{"formula": "silver antimony selenide", "sg": "Cmc21", "measured": "AgSbSe2 (rocksalt (B1), Fm-3m): band gap 0.6 eV", "xc": "HSE", "calculated band-gap energy [eV]": 1.13}
{"formula": "zincblende copper(I) iodide", "case": "temperature: 250", "xc": "r2SCAN+rVV10", "LTC in the direction of easiest heat flow at 250 K from the phonon Boltzmann equation at the r2SCAN level [W/mK]": 7.14, "lowest principal lattice thermal conductivity at 250 K from the phonon Boltzmann equation with r2SCAN force constants [W/mK]": 7.14, "lattice thermal conductivity anisotropy ratio κ_max/κ_min at 250 K (BTE, r2SCAN)": 1.00, "isotopically pure average lattice thermal conductivity at 250 K (r2SCAN, BTE) [W/mK]": 7.16, "average phonon linewidth-to-frequency ratio at 250 K from the Boltzmann transport equation with r2SCAN [%]": 3.2, "phonon MFP at 50% of cumulative κ_L at 250 K from the Boltzmann transport equation with r2SCAN [nm]": 141.1}